Formula, Symmetry, Theory, Refractive index n at 34° from [100] (λ = 589 nm), Refractive index at 589 nm in a direction 30° from the b axis, n at 589 nm along the indicatrix axis 39° from the crystallographic c axis
C9H15NO4, P-1, r2SCAN+rVV10 shifted to the HSE06 gap, 1.54, 1.66, 1.79